Q: What does transition-state theory on HSE06-D3(BJ)//r2SCAN+rVV10 give for Si2H6 adsorbed on methylated a-SiO₂ (SiOCH model) with 2.8 Si-CH₃ and 1.4 OH per nm² (cell footprint 1.45 nm², gas pressure set to 10 Pa) (remark: not checked against measurements; one patch of a glass that a learned potential made; the slab may have a lower form)?
A: The log10 of the equilibrium fractional coverage by the intact molecule, ignoring reactions (250 °C) is -6.3.

Q: What does transition-state theory on optB88-vdW//r2SCAN+rVV10 give for the reaction RuO4 → RuO3* + O* at a full inhibitor layer of aniline (bound by aniline → C6H6N* + ½ H2; 5.4 per nm²), less one molecule per cell, on clean Cu(111) surface (cell footprint 1.48 nm², gas pressure set to 10 Pa) (remark: not checked against measurements; from a constrained structure, not a true saddle; the adsorbed precursor is ionized, so this holds only at about one per cell; the rate leaves out the wait in a deeper state, so may be far too fast; the top may be a constrained point on the way into the layer; with estimated vibrations)?
A: The Arrhenius activation energy of the reaction from the adsorbed state (250 °C) is 1.13 eV and the log10 of the rate constant of the reaction from the adsorbed state in s⁻¹ (250 °C) is 1.1.

Q: What does GGA-PBEsol give for anatase-phase TiO₂ with 2 Ga substituted for Ti and 1 O atom removed in a cell of 8 formula units (lowest-energy configuration found, relaxed to zero stress, space group C2/m, parent anatase axes with a ≤ b) (remark: the same calculation in PBEsol on the r2SCAN+rVV10 structure missed its lab check; the anatase cell is probably only metastable)?
A: The optical permittivity along a is 5.75, the optical permittivity along b is 5.08 and the optical permittivity along c is 5.27.

Q: What does ωB97M-V/SMD//B3LYP-D4 give for Si–O scission in Si(OH)₃-OH by NH₃(aq) (3 extra explicit H2O, [etchant] = 1 M, associative alternative to the lowest pathway found) (remark: this method missed its lab check)?
A: The Gibbs energy barrier at 25 °C (largest rise from the reactants or any minimum reached first) is 113.4 kJ/mol.

Q: What does HSE06 on r2SCAN geometries give for Si_As at the Ga core of the 30° Shockley partial dislocation in GaAs [F4̄3m, No. 216] (Burgers vector 1/6⟨112⟩, line along ⟨110⟩, glide plane (111), core structure: glide set, with its core atoms paired along the line, one defect per 16.0 Å of line) (remark: the same calculation in r2SCAN missed its lab check in Si; includes the potential of a charged line, which depends on the cell)?
A: The binding energy to the dislocation (positive if they attract, charge -1) is 0.02 eV.

Task: estimate the transition-state theory on RPBE//r2SCAN+rVV10 result for the reaction SiH4(g) → SiH3* + H* (dissociative adsorption) at the two atoms of one dimer (bare Si and bare Si) on clean (2×1)-reconstructed Si₀.₅Ge₀.₅(001) under −2.0% epitaxial strain, matched to Si (surface cell area 2.36 nm²) (remark: r2SCAN+rVV10 missed its lab check on barriers; one random arrangement of the alloy).
Answer: log10 of the rate of crossing the barrier in s⁻¹ (from the gas at 1 Torr, per free site, 400 °C) -0.8, log10 of the rate of crossing the barrier in s⁻¹ (from the gas at 1 Torr, per free site, 600 °C) 0.1, log10 of the rate of crossing the barrier in s⁻¹ (from the gas at 1 Torr, per free site, 800 °C) 0.7 and log10 of the rate of crossing the barrier in s⁻¹ (from the gas at 1 Torr, per free site, 1000 °C) 1.2

Task: estimate the r2SCAN+rVV10//rev-vdW-DF2 result for the carbon-depositing step CNH* → NH* + C* on the (111) face of molybdenum (remark: the same calculation in rev-vdW-DF2 missed its lab check).
Answer: activation barrier from the adsorbed reactant 0.62 eV

Task: estimate the r²SCAN result for interstitial H in non-crystalline InGaZnO₄ (q = -1, H–Zn = 1.59 and 1.74 Å, nearest O at 2.42 Å from H) (remark: a learned potential made the glass; this method's wavenumbers just missed their lab check).
Answer: highest harmonic wavenumber of H 1777 cm-1 and Bader charge of H -0.44 e

Task: estimate the r2SCAN + SOC result for L12 Pd3Sn [Pm-3m] (r2SCAN structure).
Answer: product ρλ of resistivity and mean free path (constant mean free path) 46.0 ×10⁻¹⁶ Ω m²

Task: estimate the r²SCAN result for an O atom (bonded to 2 In, 1 Ga and 1 Zn at 1.90 to 2.46 Å) in amorphous In-Ga-Zn oxide (In:Ga:Zn = 5:1:6) (defect-free, quenched sample 4) (remark: such values missed their lab check; a learned potential made the glass).
Answer: quadrupole coupling C_Q of ¹⁷O -2.60 MHz and field-gradient asymmetry η 0.80

Task: estimate the RPBE//rev-vdW-DF2 result for *Si₃H₈ → *SiH₃SiH₂ + *SiH₃ on the Si-terminated (112) facet of tetragonal-phase WSi₂ (remark: the reactant is unbound in this method, so this means little).
Answer: activation barrier from the adsorbed reactant 0.73 eV

Task: estimate the transition-state theory on optB88-vdW//r2SCAN+rVV10 result for the reaction CoCp2 → C10H9Co* + H* (by C-H scission; CoCp2 = bis(cyclopentadienyl)cobalt) on clean W(110) surface (cell footprint 1.13 nm², gas pressure set to 10 Pa) (remark: r2SCAN+rVV10 missed its lab check on sticking probabilities; assumes that the H is carried off; the adsorbed molecule has a nearly broken bond).
Answer: log10 of the net rate per site in s⁻¹, ignoring competing reactions (150 °C) -0.6, log10 of the net rate per site in s⁻¹, ignoring competing reactions (250 °C) 2.2, log10 of the net rate per site in s⁻¹, ignoring competing reactions (350 °C) 3.8 and log10 of the net rate per site in s⁻¹, ignoring competing reactions (450 °C) 4.1